According to transition-state theory on optB88-vdW//r2SCAN+rVV10, the reaction Hf(NMe2)4 → C8H23HfN4* + H* (by C-H scission; Hf(NMe2)4 = tetrakis(dimethylamido)hafnium) at a full inhibitor layer of butanethiol (bound by BuSH → C4H9S* + H*; 5.1 per nm²), less one molecule per cell, on bare C54-TiSi2(001) slab (supercell area 1.57 nm², p_gas = 10 Pa) (remark: not checked against measurements; a product has no bond to the surface, and might desorb; an unconfirmed saddle; assumes that the H is carried off; the slab has a lower form; with estimated vibrations) has a log₁₀ of the net reaction rate per surface site (s⁻¹) at 150 °C, side reactions ignored of -21.9, a log₁₀ of the net reaction rate per surface site (s⁻¹) at 250 °C, side reactions ignored of -19.1 and a log₁₀ of the net reaction rate per surface site (s⁻¹) at 350 °C, side reactions ignored of -17.1. According to HSE06 (relaxed in HSE06), O_i defect in amorphous Ga-Zn oxide, cation ratio Ga:Zn = 1:5 (site where the 0 charge state forms a peroxide anion, each O coordinated to two Zn, at 1.90 and 1.97 Å for one O and 2.07 and 2.08 Å for the other) (remark: a learned potential made the glass; not checked against measurements, and a related check on crystals missed; one site in one model) has an effective U parameter (correlation energy) of -1.24 eV. At the ωB97M-V/SMD//B3LYP-D4 level, the aqueous cleavage of the Si-Si bond of SiH2(SiH3)-SiH3 (a cluster model of silicon) by HF with HCl (3 further explicit waters, etchant at 1 mol/L, its parts already together, direct path with no adduct) (remark: this method missed its lab check; a structure keeps a stray imaginary mode) shows a relative electronic energy of the pre-reactive complex (separated reactants set to zero) of -22.5 kJ/mol. According to detailed balance with unit sticking on RPBE//rev-vdW-DF2, adsorbed AlHF2 on Al-terminated Al3Ti(110) (remark: the same calculation in rev-vdW-DF2 missed its lab check on binding energies) has a lg(k_des/s⁻¹) at T = 200 °C of 3.7, a lg(k_des/s⁻¹) at T = 300 °C of 6.0 and a lg(k_des/s⁻¹) at T = 400 °C of 7.6. At the LAK on r2SCAN geometries level, an O atom (bonded to 3 In at 2.06 to 2.13 Å) in a-InGaZnO (In:Ga:Zn = 1:1:2) (defect-free, melt-quenched sample 1) (remark: such values missed their lab check; a learned potential made the glass) shows a ¹⁷O quadrupolar coupling constant C_Q of 3.95 MHz. According to r2SCAN, Na interstitial migration in β-carborundum (path: the lowest for long-range travel, charge +1) (remark: not checked against measurements) has a lowest principal value of the elastic dipole difference, saddle point minus orientation-averaged ground state (positive = expansive) of -15.4 eV, an intermediate principal value of the saddle-point elastic dipole tensor relative to the orientation-averaged ground state (positive = expansive) of 9.8 eV and a maximum eigenvalue of the elastic dipole difference P_saddle − ⟨Pgs⟩, with ⟨ ⟩ the average over orientations (positive = expansive) of 9.8 eV. According to r2SCAN+rVV10, an α-In2Se3-type monolayer of In2Se3 (at +4% biaxial strain, uniform polarization reversal at fixed lattice, starting with the fourfold metal below and sixfold above, s is the path length over all atoms) (remark: not checked against measurements) has a V(top vacuum) − V(bottom vacuum) at s = 0.3 Å of -1.28 V, a V(top vacuum) − V(bottom vacuum) at s = 0.61 Å of -1.24 V, a V(top vacuum) − V(bottom vacuum) at s = 0.92 Å of -1.17 V, a V(top vacuum) − V(bottom vacuum) at s = 1.24 Å of -1.05 V, a V(top vacuum) − V(bottom vacuum) at s = 1.55 Å of -0.88 V and a V(top vacuum) − V(bottom vacuum) at s = 1.86 Å of -0.66 V. At the LAK on r2SCAN geometries level, a Zn atom (neighbours O at 1.97, 2.00, 2.02, 2.08 and 2.27 Å; nearest metal Ga at 2.77 Å; 2.77 Å from the defect) at interstitial H (charge 0; as H on metal; nearest metals Zn at 1.8 Å, Zn at 1.8 Å, Zn at 2.8 Å, Ga at 3.1 Å and Ga at 3.1 Å) in low-density amorphous InGaZnO4 (5.53 g/cm³) (remark: a learned potential made the glass; the structure isn't a minimum in HSE06; the isotropic part lacks core polarization; this form is never the stable one in HSE06) shows an isotropic ⁶⁷Zn hyperfine coupling constant of -9.6 MHz, a ⁶⁷Zn hyperfine coupling Axx (smallest-magnitude principal value) of -8.6 MHz, a ⁶⁷Zn hyperfine tensor eigenvalue of second-largest magnitude of -9.6 MHz and a ⁶⁷Zn hyperfine tensor eigenvalue of greatest magnitude of -10.4 MHz. According to HSE06, Cr on Si's site in zinc-blende SiGe (space group F-43m) (an ordered alloy, in its lowest form at each charge) (remark: not checked against measurements) has a (0/-) level relative to the valence band maximum of 0.65 eV, a pressure coefficient of the (0/-1) transition level relative to the valence band maximum of 0 meV/GPa and a pressure derivative of the (0/-1) level depth below the conduction-band minimum of -18 meV/GPa. According to HSE06 on r2SCAN geometries, an O atom (bonded to 2 In and 1 Ga; 1.64 Å from the defect) at interstitial H (charge -1; as a hydroxyl; nearest metals Zn at 2.5 Å, Ga at 2.6 Å, In at 2.8 Å, In at 2.9 Å and In at 3.0 Å) in a-InGaZnO (In:Ga:Zn = 2:3:1) (remark: such values missed their lab check; a learned potential made the glass; metals trap two of the electrons, and in HSE06 such forms are almost never as stable as charge +1; includes a lasting rearrangement of the glass) has a ¹⁷O quadrupolar coupling constant C_Q of 3.80 MHz. At the transition-state theory on ωB97M-V//r2SCAN+rVV10 level, H2 adsorbed on a full inhibitor layer of benzotriazole (bound by benzotriazole + NH2* → C6H4N3* + NH3; 3.4 per nm²) on non-crystalline Si3N4 with 4.3 surface NH2 and 4.3 surface NH per square nanometer (supercell area 1.16 nm², p_gas = 10 Pa) (remark: r2SCAN+rVV10 missed its lab check on layers' densities and losses; one patch of a glass that a learned potential made; the slab has a lower form) shows a log10 of the equilibrium fractional coverage by the intact molecule at 250 °C, ignoring reactions of -6.9. At the HSE06-D3(BJ)//r2SCAN+rVV10 level, the reaction GeH4(g) + H* → GeH3* + H2(g) (exchange with a surface group; the molecule's Ge atom gives one of its own H atoms to the leaving group, and takes the surface's) at a surface Si atom on H-terminated Si(001)-(2×1) (2.36 nm² slab cell) (remark: not checked against measurements) shows an E_ads before reaction (negative = bound) of -0.30 eV, an energy of the separated products relative to the separated reactants of -0.41 eV, a product-complex energy relative to the separated reactants (products adsorbed, not yet desorbed) of -0.46 eV and a desorption energy of the gas-phase product of 0.05 eV.